DFT results

At the Stillinger-Weber (force field) level, Cd3 Hg2 S1 Te4 in R3m shows a C44 of 17.79 GPa, a Poisson's ratio from the Hill-averaged bulk and shear moduli of 0.312, a v_L (polycrystal) of 3.293 km/s, an aggregate shear-wave velocity V_S of 1.720 km/s and an elastic Debye temperature θ_D of 180.6 K.